At the DFT-r2SCAN level, the O atom at the [1-210]-axis symmetric tilt grain boundary on the (10-12) plane of hcp Ti (1 solute atom per 0.81 nm²) (remark: not checked against measurements; the host has moments that may be an artifact) shows a ΔE_seg,FS from interstitial bulk Ti, minimum-energy site on either fracture surface, negative if bound of -0.06 eV.